Calculated properties

At the LDA level, the B1 chromium mononitride(001) surface (4.1 Å film) (remark: not the ground state; doubtful) shows an electronic density of states near the Fermi level (within about 0.2 eV) of 0.906 states/eV per atom and a max. atomic spin moment ms of 0.000 μ_B.

At the WC level, Zr3Rh2PdAl3 (P-62m) shows a calculated band-gap energy of 0.00 eV.

At the HSE06 level, neutral interstitial O in Mo₂MgSi₂ (P4/mbm, #127) (30-atom cell, from the pure elements) (remark: doubtful: it includes the strain energy of another functional's geometry) shows a ΔEf of -0.55 eV.

At the MACE-MPA-0 (machine-learned potential) level, neutral interstitial H in Hg₃Cd₃Se₂Te₄ (P1, #1) (24-atom cell, from the pure elements) shows a ΔEf of 0.38 eV.